DFT results

Sr$_{2}$YGaTe$_{5}$ [Cmc2$_{1}$], (0 1 0) face, YTe termination above Te | r2SCAN+rVV10 | energy of filled surface states above the top of the valence band: 0.27 eV | average surface stress (f$_{xx}$ + f$_{yy}$)/2 (positive in tension): 0.5 N/m
stranskiite (CuZn$_{2}$(AsO$_{4}$)$_{2}$), (1 1 -1) face, O termination above O and ZnO | r²SCAN | energy of filled surface states above the top of the valence band: 0.65 eV | average surface stress (f$_{xx}$ + f$_{yy}$)/2 (positive in tension): 1.0 N/m
Ba$_{2}$TeF$_{2}$ [I4/mmm], (1 0 3) face, F termination above Ba | r2SCAN+rVV10 | energy of filled surface states above the top of the valence band: 0.45 eV | average surface stress (f$_{xx}$ + f$_{yy}$)/2 (positive in tension): 0.7 N/m
Y2MgHfO6 [P21/c], (111) surface, ending in O over 2 O, O and O | r²SCAN | energy of filled surface states above the top of the valence band: 0.56 eV | energy separation of unfilled surface states below the conduction-band bottom: 0.39 eV | average surface stress (f$_{xx}$ + f$_{yy}$)/2 (positive in tension): 0.9 N/m
double perovskite NaLa$_{2}$OsO$_{6}$, (0 1 0) face, O termination above O and La | r²SCAN | energy of filled surface states above the top of the valence band: 0.20 eV | average surface stress (f$_{xx}$ + f$_{yy}$)/2 (positive in tension): 0.1 N/m
Ca$_{2}$MnHfO$_{6}$ [P2$_{1}$/c], (1 0 -1) face, O termination above O and O | r2SCAN+U | energy of filled surface states above the top of the valence band: 0.55 eV | energy separation of unfilled surface states below the conduction-band bottom: 0.51 eV | average surface stress (f$_{xx}$ + f$_{yy}$)/2 (positive in tension): 1.7 N/m
SrCaO$_{2}$ [R-3m], (10-17) face, a half layer of Ca termination above O | r²SCAN | energy of filled surface states above the top of the valence band: 0.15 eV | energy separation of unfilled surface states below the conduction-band bottom: 1.06 eV | average surface stress (f$_{xx}$ + f$_{yy}$)/2 (positive in tension): 0.5 N/m
In4(P2S6)3 [P21/c], (10-1) surface, ending in S (out of In2P2S6) over PS3 (out of InP2S6), InPS3 (out of InP2S6), In2P2S5 (out of In2P2S6) and InP2S6 | r2SCAN+rVV10 | energy of filled surface states above the top of the valence band: 0.12 eV | average surface stress (f$_{xx}$ + f$_{yy}$)/2 (positive in tension): 0.0 N/m
zircon-type europium arsenate, (1 1 0) face, 2 O termination above EuAs | r²SCAN | energy of filled surface states above the top of the valence band: 0.21 eV | average surface stress (f$_{xx}$ + f$_{yy}$)/2 (positive in tension): 1.1 N/m
Ca$_{3}$IrO$_{6}$ [P2$_{1}$/c], (1 0 -1) face, O termination above O | r²SCAN | energy of filled surface states above the top of the valence band: 0.48 eV | average surface stress (f$_{xx}$ + f$_{yy}$)/2 (positive in tension): -0.5 N/m
Zn2MnPd2O8 [C2/m], (31-1) surface, ending in O over O and PdO | r²SCAN | energy of filled surface states above the top of the valence band: 0.38 eV | energy separation of unfilled surface states below the conduction-band bottom: 0.33 eV | average surface stress (f$_{xx}$ + f$_{yy}$)/2 (positive in tension): 1.0 N/m
MnNbF6 [P-1], (110) surface, ending in F over 2 F | r2SCAN+U | energy of filled surface states above the top of the valence band: 0.19 eV | average surface stress (f$_{xx}$ + f$_{yy}$)/2 (positive in tension): -0.1 N/m
kyanite-type Al$_{2}$GeO$_{5}$, (1 0 0) face, O (out of AlO$_{2}$) termination above AlO (out of AlO$_{2}$) and O | r²SCAN | energy of filled surface states above the top of the valence band: 0.59 eV | average surface stress (f$_{xx}$ + f$_{yy}$)/2 (positive in tension): -0.6 N/m
potassium lead hexanitronickelate(II) (K$_{2}$PbNi(NO$_{2}$)$_{6}$) [Fm-3], (1 1 0) face, O termination above 2 O, 2 N, O and 2 O | r2SCAN+U | energy of filled surface states above the top of the valence band: 1.17 eV | energy separation of unfilled surface states below the conduction-band bottom: 0.23 eV | average surface stress (f$_{xx}$ + f$_{yy}$)/2 (positive in tension): -0.1 N/m
NaAl$_{5}$Ti$_{2}$O$_{12}$ [Pbam], (0 1 0) face, a half layer of NaAl termination above O | r²SCAN | energy of filled surface states above the top of the valence band: 0.26 eV | average surface stress (f$_{xx}$ + f$_{yy}$)/2 (positive in tension): -2.5 N/m
Bi2NiMnO6 [P21/c], (010) surface, ending in O over O and Bi | r2SCAN+U | energy of filled surface states above the top of the valence band: 0.12 eV | energy separation of unfilled surface states below the conduction-band bottom: 0.69 eV | average surface stress (f$_{xx}$ + f$_{yy}$)/2 (positive in tension): 1.6 N/m